We ran PBEsol on AlAs (aluminum arsenide) (biaxially strained by +2% in the (111) plane, cell otherwise fixed) and found that its energy relative to the unstrained structure is 9.608 meV per atom and its average in-plane stress (σ_xx + σ_yy)/2 (tensile > 0) is 3.274 GPa.
When monoclinic Ga₃AlNAs₃ [Pm] (ε_biax = +1% in the (001) plane) is calculated with optB86b-vdW, the energy relative to the unstrained structure is 1.933 meV per atom and the average in-plane stress (σ_xx + σ_yy)/2 (tensile > 0) is 1.645 GPa.
When trirutile-type MgBi₂O₆ (ε_biax = +0.5% in the (001) plane) is calculated with AM05, the energy relative to the unstrained structure is 0.286 meV per atom and the average in-plane stress (σ_xx + σ_yy)/2 (tensile > 0) is 0.992 GPa.
We ran SevenNet-0 (machine-learned potential) on orthorhombic NbAsS [Immm] (+1.5% [001] uniaxial strain) and found that its energy relative to the unstrained structure is 1.036 meV per atom and its applied uniaxial stress (σ > 0 for tension) is 1.245 GPa.
We ran PET-OMAD-S (machine-learned potential) on monoclinic Sn₇Se₂Te₅ [C2/m] (+1.5% [100]/[010] shear strain) and found that its energy relative to the unstrained structure is 1.052 meV per atom and its shearing stress (τ) is 0.756 GPa.
When tetragonal AgCuZnSiSe₄ [I4̄] (biaxially strained by +1% in the (100) plane, cell otherwise fixed) is calculated with PBEsol, the energy relative to the unstrained structure is 1.961 meV per atom and the average in-plane stress (σ_xx + σ_yy)/2 (tensile > 0) is 1.391 GPa.
We ran PBEsol on BaSiF6 [R-3m] (+3% uniaxial strain along [0001], other dimensions held) and found that its energy relative to the unstrained structure is 4.149 meV per atom and its applied uniaxial stress (σ > 0 for tension) is 3.173 GPa.
We ran GFN1-xTB (tight binding) on 2H-SiC [P63mc] (+1.5% biaxial strain in the (11-20) plane) and found that its energy relative to the unstrained structure is 7.145 meV per atom and its average in-plane stress (σ_xx + σ_yy)/2 (tensile > 0) is 6.656 GPa.
We ran PET-OMat-S (machine-learned potential) on orthorhombic Pb₃Ge₅ (lead germanide) [Amm2] (ε_biax = +1.5% in the (010) plane) (remark: doubtful: it relaxed to a cell whose proportions differ from the given one's by over 8%) and found that its energy relative to the unstrained structure is 1.573 meV per atom and its average in-plane stress (σ_xx + σ_yy)/2 (tensile > 0) is 0.528 GPa.
We ran optPBE-vdW on rhombohedral Sb₄Se₃ [R3̄m] (+1% [11̄00] uniaxial strain) and found that its energy relative to the unstrained structure is 0.471 meV per atom and its applied uniaxial stress (σ > 0 for tension) is 0.523 GPa.
We ran r2SCAN on monoclinic HgZnCdSe₃ (mercury zinc cadmium selenide) [Cc] (+1% [010] uniaxial strain) and found that its energy relative to the unstrained structure is 0.434 meV per atom and its applied uniaxial stress (σ > 0 for tension) is 0.520 GPa.
We ran optB86b-vdW on rhombohedral MgCN₂ [R3̄m] (ε_biax = +1% in the (112̄0) plane) and found that its energy relative to the unstrained structure is 1.879 meV per atom and its average in-plane stress (σ_xx + σ_yy)/2 (tensile > 0) is 2.869 GPa.